DFT results

formula; space group; theory; net spin moment [μB per atom]
TaFeCaPbO₆; F4̄3m, no. 216; LDA+U; 0.50